formula & space group & case & functional & remark & surface energy γ [J/m2] \\
\hline
D019 Co$_{3}$Pt & - & (10$\bar{1}$0) facet & DFT (r2SCAN) & - & 2.09 \\
SrLuMgGa2Se6F & P312 & (2-1-12) surface & r2SCAN+rVV10 & - & 0.47 \\
Hf2 Ni1 Ru1 Sb2 & I$\bar{4}$2d & (001) facet, no spin & DFT (r2SCAN) & may be polar & 1.90 \\
Pd3Pb3Bi4 & Cmcm & (041) surface & DFT (r2SCAN) & - & 0.52 \\
Ba3 O5 Ti1 & P4/ncc & (201) facet & r2SCAN+U & perhaps lowered by a distortion & 0.74 \\
Al1 Cr2 & I4/mmm & (103) facet & DFT (r2SCAN) & - & 2.24 \\
CaLuSi2 & Pmmn & (001) surface & DFT (r2SCAN) & - & 0.54 \\
Hf3Mo2Si3 & P63/mcm & (10-12) surface & DFT (r2SCAN) & - & 2.37 \\
Bi4 La3 Pt3 & I$\bar{4}$3d & (321) facet & r2SCAN+rVV10 & - & 1.02 \\
Au4 Cu2 Pd3 Sn1 & Pmmm & (100) facet & r2SCAN+rVV10 & - & 1.63 \\
Co3 N4 W1 & Pmn2$_{1}$ & (120) facet & DFT (r2SCAN) & - & 1.22 \\
In26 Li1 Mo1 P26 & R3m & (10$\bar{1}$4) facet & r2SCAN+rVV10 & may be polar & 0.78 \\
Mo3 N1 Pt1 & Pm$\bar{3}$m & (111) facet & DFT (r2SCAN) & - & 2.44 \\
Ac1 B2 C1 & R$\bar{3}$m & (01$\bar{1}$2) facet & DFT (r2SCAN) & - & 1.02 \\
Os2 Se1 Si2 Te1 & P2$_{1}$ & (011) facet & DFT-PBEsol & may be polar & 1.53 \\
W$_{2}$Co$_{3}$Si Laves phase & - & (20$\bar{2}$1) facet & DFT (r2SCAN) & - & 2.96 \\
B2 Ni7 Sc3 & P6$_{3}$/mmc & (10$\bar{1}$3) facet, no spin & DFT (r2SCAN) & - & 2.25 \\
H1 O2 Pd1 Sr2 & Immm & (110) facet & r2SCAN+rVV10 & - & 0.86 \\
Hf1 Mo7 N12 & Cm & (112) facet & DFT (r2SCAN) & - & 1.74 \\
orthorhombic LaLuO$_{3}$ & - & (010) facet & DFT (r2SCAN) & - & 1.18 \\
Ag1 As1 Li2 S4 & I$\bar{4}$ & (100) facet & r2SCAN+rVV10 & - & 0.53 \\
RhZnSb & Fm-3m & (331) surface & r2SCAN+rVV10 & - & 1.22 \\
Ga1 Pt1 Si1 & P4/nmm & (100) facet & DFT (r2SCAN) & - & 1.16 \\
Ca1 Ga2 Nd2 O7 & Cc & (010) facet & DFT (r2SCAN) & - & 1.30 \\